DFT results

low-density a-InGaZnO4 model with ρ = 5.24 g·cm⁻³, O atom (bonded to 1 In, 1 Ga and 2 Zn; to 1 In, 1 Ga and 1 Zn without the defect; 2.00 Å from the defect) at an O vacancy (charge +2; the missing O was bonded to 1 In, 1 Ga and 1 Zn; nearest metals In at 1.8 Å, Zn at 2.1 Å, Ga at 2.5 Å, Zn at 2.8 Å and Zn at 3.1 Å) by HSE06 on r2SCAN geometries (remark: such values missed their lab check; a learned potential made the glass; includes a lasting rearrangement of the glass; the sign means little, as η is near 1) → electric quadrupole coupling constant C_Q of the O-17 nucleus -3.58 MHz
a-SiO2 with a surface OH coverage of 4.1 per nm², reaction Hacac → acac* + H* (by O-H scission, opening one of the surface's Si-O bonds; Hacac = acetylacetone (enol)), 1.45 nm² surface unit cell by r2SCAN+rVV10 (remark: one patch of a glass that a learned potential made; the slab has a lower form) → d_TS(H–O) of the bond formed in the reaction 1.14 Å, d_TS(O–Si) of the bond formed in the reaction 1.96 Å, d_TS(O–H) of the bond cleaved in the reaction 1.27 Å, d_TS(O–Si) of the bond cleaved in the reaction 1.82 Å, lower limit of the transition-state imaginary frequency 759 cm^-1
monoclinic HfO2 (space group P21/c), N on O's site next to a vacancy of O, in its lowest form at each charge by HSE (remark: not checked against measurements) → (+1/0) level relative to the valence band maximum 4.05 eV, dε(+1/0)/dP, referenced to the VBM -5 meV/GPa, pressure coefficient of E_C − ε(+1/0) 5 meV/GPa
bare Ru(0001) surface, reaction Ti(NMe2)4 → Ti(NMe2)3* + NMe2* (Ti(NMe2)4 = tetrakis(dimethylamido)titanium) at a full inhibitor layer of bis(dimethylamino)dimethylsilane (bound by SiMe2(NMe2)2 → SiC6H17N2* + ½ H2; 1.9 per nm²), 1.57 nm² supercell, gas pressure 10 Pa by transition-state theory on optB88-vdW//r2SCAN+rVV10 (remark: not checked against measurements; a structure isn't fully relaxed; from a constrained structure, not a true saddle; the final products' energy is unknown; the inhibitors move aside, over an unknown barrier; with estimated vibrations) → lg(r_net / s⁻¹) per site, competing pathways excluded, T = 150 °C -28.9, lg(r_net / s⁻¹) per site, competing pathways excluded, T = 250 °C -24.7, lg(r_net / s⁻¹) per site, competing pathways excluded, T = 350 °C -21.8
diamond cubic elemental silicon, B–In defect pair (B_Si–In_Si), charge -1, spin 1/2, about C3v symmetry, nucleus: Si with 1 B at 2.04 Å and 3 Si at 2.39 Å, 2.04 Å from the atom with the most spin, mean of 3 alike by DD-PBE0 on HSE06 geometries → Voronoi spin population of the atom 0.016 electrons